First-principles data

In4B in R-3; DFT-r2SCAN; enthalpy of formation 0.07 eV per atom